{"formula": "ordered Mg0.5Zn0.5SiAs2", "sg": "I-4, tetragonal", "xc": "DFT (r2SCAN)", "hole effective mass mh* harmonically averaged over directions [m_0]": 0.225}
{"formula": "ordered Sn0.25Si0.75O2", "sg": "Cmmm, orthorhombic", "case": "keeping the GeSi3O8 lattice", "xc": "DFT (r2SCAN)", "hole effective mass mh* harmonically averaged over directions [m_0]": 1.287}
{"formula": "ordered GaP0.4As0.6", "sg": "R3m, rhombohedral", "case": "under uniaxial strain of +0.75% in the [11-20] direction", "xc": "DFT (PBEsol)", "hole effective mass mh* harmonically averaged over directions [m_0]": 0.124, "E(ε) − E(0) [meV per atom]": 0.408, "uniaxial stress (+ tensile, − compressive) [GPa]": 0.900}
{"formula": "ordered W0.5Mo0.5S1.5Se0.5", "sg": "P3m1, trigonal", "case": "(0001) plane strained biaxially by +2.4%, remaining dimensions unchanged", "xc": "DFT-LDA", "hole effective mass mh* harmonically averaged over directions [m_0]": 0.662}